Computed values

amorphous SiO₂ after drying, with 1.4 free OH/nm² and exposed, strained Si centers, C atom (bonded to 2 H and 2 C) of intact adsorbed (2,4-dimethylpentadienyl)(ethylcyclopentadienyl)ruthenium, coverage 0.69 per nm²
functional: PBEsol ΔSCF on r2SCAN+rVV10 geometries
remark: not checked against measurements; one small patch, and a learned potential made the glass; the surface is metastable, as it has a lower form
core-level C 1s binding-energy shift (relative to C bonded to 2 H and 2 C in gaseous Ru(EtCp)(dmpd)): 1.65 eV